Computed values

Task: estimate the r2SCAN result for LaAuSn in P63mc.
Answer: formation enthalpy -1.0 eV atom⁻¹

Q: What does SevenNet-l3i5 (machine-learned potential) give for ScYAl2O6 in I-42m?
A: The formation enthalpy is -3.2 eV atom⁻¹.

Q: What does r2SCAN give for Ge3Si in P3m1 (+3.6% uniaxial strain along [11-20])?
A: The mean atomic volume is 23 Å³ per atom.

Task: estimate the r2SCAN result for SrCaRu2O6 in I-42m (remark: doubtful: it includes the strain energy of another functional's geometry).
Answer: formation enthalpy -2.1 eV atom⁻¹